Simulation summary

## Ge, zirconium substitutional
HSE results
nearest-neighbour distance dNN of Zr (neighbour: Ge), charge 0: 2.56 Å
zirconium displacement from the lattice site in the 0 charge state: 1.13 Å